Computed values

formula & space group & case & theory & result \\
\hline
BaPdAg2Ga4 & R-3m & - & r2SCAN & near-Fermi-level density of states (DOS, window half-width ≈ 0.4 eV) 0.383 states/eV per atom \\
YPt2Cu2 & I4/mmm & neutral Pt-on-Cu antisite, 25-atom cell & r2SCAN & near-Fermi-level density of states (DOS, window half-width ≈ 0.4 eV) 0.311 states/eV per atom \\
Pt3Ba2 & C2/c & neutral native platinum interstitial, simulation box of 30 atoms & rev-vdW-DF2 & near-Fermi-level density of states (DOS, window half-width ≈ 0.4 eV) 0.388 states/eV per atom \\
Co3Cu2Al8 & Cmmm & Ir substituting for Co (8-fold site), 1 in 6 & PBEsol & near-Fermi-level density of states (DOS, window half-width ≈ 0.4 eV) 0.367 states/eV per atom \\
SrPt3 & R-3m & - & r²SCAN-L & near-Fermi-level density of states (DOS, window half-width ≈ 0.4 eV) 0.578 states/eV per atom \\
Mg2Ni3B & R-3m & neutral Mg-on-Ni antisite, 24-atom cell & PBEsol & near-Fermi-level density of states (DOS, window half-width ≈ 0.4 eV) 0.445 states/eV per atom \\
Ta2NbMoS8 & Pmm2 & Te substituting for S (next to 2 Mo and 1 Ta), 1 in 16 & r²SCAN+D3(BJ) & near-Fermi-level density of states (DOS, window half-width ≈ 0.4 eV) 0.513 states/eV per atom \\
Cu2Ni5Cr & I4/mmm & iron on the chromium site, 1 in every 4 substituted & r²SCAN+rVV10 & near-Fermi-level density of states (DOS, window half-width ≈ 0.4 eV) 0.871 states/eV per atom; spin polarization near the Fermi level -15.06 %; total spin magnetic moment of the cell 20.41 Bohr magnetons; maximum local spin moment 3.224 Bohr magnetons \\
La3Ba5S8 & R-3m & selenium on the sulfur site (next to 4 Ba and 2 La), 1 in every 16 substituted & SG4 & near-Fermi-level density of states (DOS, window half-width ≈ 0.4 eV) 0.357 states/eV per atom \\
AuV4C2S & P-6m2 & - & HSE06 & near-Fermi-level density of states (DOS, window half-width ≈ 0.4 eV) 0.459 states/eV per atom \\
GaIrRuMn & R3m & - & PBEsol & near-Fermi-level density of states (DOS, window half-width ≈ 0.4 eV) 0.588 states/eV per atom; maximum local spin moment 3.052 Bohr magnetons \\
Ga5RuSc & P4/mmm & neutral interstitial oxygen atom, simulation box of 28 atoms & PBEsol & near-Fermi-level density of states (DOS, window half-width ≈ 0.4 eV) 0.361 states/eV per atom \\
PdMo2V3 & P4/mmm & neutral molybdenum-on-vanadium antisite defect (next to 4 Mo, 4 Pd and 6 V), simulation box of 24 atoms & r²SCAN+SOC & near-Fermi-level density of states (DOS, window half-width ≈ 0.4 eV) 0.903 states/eV per atom \\
A15 IrMo3 & - & indium on the iridium site, 1 in every 8 substituted & PBEsol & near-Fermi-level density of states (DOS, window half-width ≈ 0.4 eV) 1.007 states/eV per atom \\
IrGe4 & P3121 & Bi substituting for Ge (site 2 of 3), 1 in 24 & LDA & near-Fermi-level density of states (DOS, window half-width ≈ 0.4 eV) 0.225 states/eV per atom \\
SnGa3Ba2 & Pmm2 & zinc on the tin site, 1 in every 4 substituted & PBEsol & near-Fermi-level density of states (DOS, window half-width ≈ 0.4 eV) 0.580 states/eV per atom \\